{"formula": "CoRu", "sg": "#166", "xc": "PBEsol", "remark": "not the ground state; doubtful", "spin polarization near EF [%]": 2.74, "highest spin magnetic moment among all atomic sites [μB]": 0.617}
{"formula": "ordered Hg0.5Zn0.5O", "sg": "#65", "xc": "r2SCAN", "volume [Å^3/atom]": 15.2}
{"formula": "BaCaHf2O6", "sg": "#121", "xc": "PBEsol", "ρ [g/cm3]": 7.752, "average nearest-neighbor distance [Å]": 2.179, "a [Å]": 5.710, "c lattice constant [Å]": 8.284, "mean bond length between the Hf site and its 6 nearest neighbours [Å]": 2.073}
{"formula": "rock-salt VN", "sg": "Fm-3m", "xc": "r2SCAN", "remark": "doubtful: two programs disagree under PBEsol", "ΘD (elastic) [K]": 857.9, "experiment": "Debye temperature 420 K (calorimetric)"}
{"formula": "KOs2S6", "sg": "#227", "xc": "PET-OMat-S (machine-learned potential)", "modulus of rigidity (Hill average) [GPa]": 27.08, "Hill Young's modulus EH [GPa]": 69.49, "C11 [GPa]": 87.76, "C12 [GPa]": 36.23, "C44 [GPa]": 27.99, "ν (Hill average)": 0.283}
{"formula": "ordered Mg0.25Zn0.75O", "sg": "#215", "case": "+3% uniaxial strain along [001], other dimensions held", "xc": "rigid-ion Morse (force field)", "strain energy Es [meV atom⁻¹]": 5.275, "σ (uniaxial, tension positive) [GPa]": 4.716}
{"formula": "rock-salt AgCl", "xc": "PBE", "directionally averaged hole effective mass (harmonic mean) [mₑ]": 0.733}
{"formula": "Hf3GeO8", "sg": "C2/m", "xc": "MS2", "directionally averaged hole effective mass (harmonic mean) [mₑ]": 1.953}